Calculated properties

Formula & Space group & Case & Method & Remark & Result \\
\hline
amorphous In-Ga oxide (In:Ga = 1:5) & - & 60 Ga atoms, defect-free, quenched sample 7 & HSE06 on r²SCAN geometries & such values missed their lab check; a learned potential made the glass & mean absolute C_Q(⁷¹Ga) (all sites) 17.5 MHz; magnitude of the ⁷¹Ga quadrupole coupling constant C_Q averaged over the 26 atoms with 4 O nearest neighbors 18.8 MHz; magnitude of the ⁷¹Ga quadrupole coupling constant C_Q averaged over the 29 atoms with 5 O nearest neighbors 16.8 MHz; magnitude of the ⁷¹Ga quadrupole coupling constant C_Q averaged over the 5 atoms with 6 O nearest neighbors 15.0 MHz \\
luzonite Ga3AlAs4 & P-43m & Ta on Al's site, an ordered alloy & HSE06 hybrid DFT & spin-orbit coupling matters here, and is left out; less sure for a partly filled d or f shell & (+/0) charge transition level above the VBM 0.68 eV; (+/0) charge transition level below the CBM 0.99 eV \\
gaseous Fe(CO)2(PF3) & - & name: dicarbonyl(trifluorophosphine)iron & ωB97M-V//ωB97X-D3(BJ) & not checked against measurements; a ground state's spin is unsure & adiabatic IP 6.64 eV \\
monoclinic-phase HfO2 (-111), bare prior to replacing O with 2 Br (0.8 per square nanometre) & - & recoil ejection of HfBr from the surface, whole-group outward normal kick of HfBr (shared ligands counted), surface bonds 6 Hf-O + 1 Br-Hf, Hf depth 2.67 Å below the highest atom, 1.31 nm² cell at 0 K & RPBE on r²SCAN geometries & not checked against measurements & E_removal (neutral HfBr to infinite separation, unrelaxed) 18.83 eV \\
(101) surface of α-cristobalite SiO2 with 4.9 Q³ silanols per nm² & - & reaction O-H* + Si(OMe)4 + H2O → O-Si(OMe)3* + MeOH + H2O (first ligand exchange), lateral cell size 1.63 nm² & r²SCAN+rVV10 & the saddle covers only part of the step; charges from the smooth valence density & Bader atomic charge on the reacting Si centre at the saddle point 3.23 e \\
bare amorphous Al2O3 & - & recoil ejection of O from the surface, O recoil perpendicular to and away from the surface, site 0.71 Å below the outermost atom, 3 O–Al surface bonds, cell area 1.11 nm², 0 K & RPBE on r²SCAN geometries & not checked against measurements; a learned potential made the glass & energy to remove a neutral O atom to infinity without relaxation 8.35 eV \\
gas-phase addition Mo((CH3)3CN)2Cl2 + BCl3 → Mo(BCl2NC(CH3)3)((CH3)3CN)Cl3 & - & - & ωB97X-D3(BJ) & - & activation entropy at 298 K and 1 bar relative to the separated reactants on the singlet surface -210.3 J/(mol K); ΔE_ZPE (singlet TS minus separated reactants) 6.6 kJ/mol \\
diffusion of the interstitial H along the Σ3 (111)[1-10] symmetric tilt grain boundary in fluorite NiSi2 & - & - & r2SCAN meta-GGA & not checked against measurements & ΔEm ([1-10]) 0.72 eV; ΔEm ([11-2]) 0.72 eV; excess migration barrier over bulk for the easiest direction 0.45 eV; migration barrier in the easiest direction minus the bulk's, plus the segregation energy -1.13 eV \\
TaH3(cyclo[CCHCHCHCH])Cp adsorbed on N-terminated ε-TaN(10-11) & - & - & r²SCAN+rVV10//rev-vdW-DF2 & the same calculation in rev-vdW-DF2 missed its lab check; an adsorbate's ring lies on the surface, and has nearly left its metal & formation energy with Ta(s), CH4(g) and H2(g) as reference states 6.57 eV \\
amorphous indium-zinc oxide (5:1 In:Zn) & - & O atom (bonded to 3 In and 1 Zn; 3.83 Å from the defect) at an O vacancy (charge +2; the missing O was bonded to 3 In; nearest metals In at 2.2 Å, In at 2.4 Å, In at 2.7 Å, Zn at 2.9 Å and In at 3.4 Å) & HSE06 on r²SCAN geometries & such values missed their lab check; a learned potential made the glass & ¹⁷O quadrupolar coupling constant C_Q 2.38 MHz \\
hydroxylated cubic bixbyite In2O3(111) (3.4 bridging OH/nm²) & - & surface O atom (bonded to 3 In, and to Hf of the adsorbate; 0.7 Å below the adsorbate-free surface's top heavy atom; one of 2 alike) beside reacted HfCl4 (split into Cl3Hf (on In and O) and Cl (on In)), surface coverage 0.56 nm⁻² & r²SCAN ΔSCF on r²SCAN+rVV10 geometries & its lab check passed, but had no case like this; other products may be lower & O 1s BE (vs. E_vac of the adsorbate-free surface, one-point calibration to experiment) 534.29 eV; XPS chemical shift of O 1s from the substrate component 0.42 eV; initial-state part of BE(O 1s) − BE(substrate O 1s) 0.40 eV; final-state relaxation term in BE(O 1s) − BE(substrate O 1s) 0.02 eV \\
GaInO4Zn & - & O recoil, layered, Ga/Zn ordering, b < a < c, PKA with 2 Ga and 2 Zn nearest neighbours, 182 atoms at 0 K, fired in the [0.54 1 0.46] direction, 52° from the closest bond, track passing 1.1 Å from the In atom 4.6 Å ahead & r²SCAN molecular dynamics & - & maximum excursion d_max of the primary knock-on atom (PKA) following a recoil of 11.9 eV 2.74 angstrom; maximum excursion d_max of the primary knock-on atom (PKA) following a recoil of 13.1 eV 3.02 angstrom \\
In2Se2Te monolayer, α-In2Se3 structure, selenium-indium-selenium-indium-tellurium from the bottom & - & geometry optimized from a polar guess, CN 4 metal at the bottom and CN 6 metal at the top & r²SCAN+rVV10 & another form is lower than the polar one & lattice const. 4.144 angstrom \\
bare CoSi2(111), ending in a Si-Co-Si trilayer & - & ordered monolayer of the thiol C18H38S (R-SH → RS* + ½ H2, R = octadecyl), 5.47 molecules per nm², 2 per cell & rev-vdW-DF2 & not checked against measurements & monolayer formation energy per molecule from the uncoated substrate and the vapor (negative values favorable) -1.43 eV; area-normalized reaction energy with respect to the uncoated substrate and the vapor (negative values favorable) -7.8 eV/nm²; work function of the surface without the monolayer 5.30 eV \\
amorphous In-Ga-Zn oxide (In:Ga:Zn = 4:1:1) & - & Ga atom (bonded to 5 O; 2.47 Å from the defect) at an O vacancy holding two H (charge 0; as two H on metals; the missing O was bonded to 3 In and 1 Zn; nearest metals In at 2.2 Å, Zn at 2.2 Å, In at 2.3 Å, In at 2.5 Å and Ga at 3.2 Å) & HSE06 on r²SCAN geometries & such values missed their lab check; a learned potential made the glass & C_Q(⁷¹Ga) 20.6 MHz \\
amorphous indium-gallium oxide (1:2 In:Ga) & - & Ga atom (neighbours O at 1.83, 1.88 and 1.91 Å; H at 1.52 Å; nearest metal Ga at 3.09 Å; 1.52 Å from the defect) at interstitial H (charge -1; as H on metal; nearest metals Ga at 1.5 Å, Ga at 2.8 Å, Ga at 3.0 Å, Ga at 3.3 Å and In at 3.4 Å) & r2SCAN meta-GGA & such values missed their lab check; a learned potential made the glass; usually not the lowest form at this charge & C_Q(⁷¹Ga) -35.4 MHz; electric-field-gradient (EFG) asymmetry η 0.55 \\